Calculated properties

r²SCAN+rVV10 predicts that triclinic potassium tin selenide (K2SnSe3) (No. 2) has a net magnetic moment μ of 0.00 μB per atom.
PBE gives monoclinic lanthanum yttrium scandium oxide (La2Y2Sc2O9) (No. 12) a net magnetic moment μ of 0.00 μB per atom.
r2SCAN predicts that rhombohedral Mo3S3Br (No. 148) has a net magnetic moment μ of 0.00 μB per atom.
r²SCAN+rVV10 predicts that tetragonal cesium silver chloride (Cs2Ag2Cl5) (No. 123) has a net magnetic moment μ of 0.00 μB per atom.
HSE06 predicts that Cs2HgO2 (I4/mmm) has a net magnetic moment μ of 0.00 μB per atom.
r2SCAN predicts that tetragonal silver zirconium fluoride (AgZrF6) (No. 139) has a net magnetic moment μ of 0.00 μB per atom.
r2SCAN gives cubic intermetallic TiVZnGa (No. 216) a net magnetic moment μ of 0.49 μB per atom.
PBE gives SnWO4 (P3121) a net magnetic moment μ of 0.00 μB per atom.
r²SCAN+rVV10 predicts that tetragonal thallium tungsten chloride (Tl2WCl6) (No. 139) has a net magnetic moment μ of 0.00 μB per atom.
r2SCAN gives tetragonal calcium palladium germanide (CaPd2Ge2) (No. 129) a net magnetic moment μ of 0.00 μB per atom.
r²SCAN+rVV10 gives orthorhombic thallium gold sulfide (TlAuS) (No. 51) a net magnetic moment μ of 0.00 μB per atom.
r²SCAN+U predicts that orthorhombic iron chromium niobium oxide (Fe3Cr4Nb3O20) (No. 65) has a net magnetic moment μ of 0.23 μB per atom.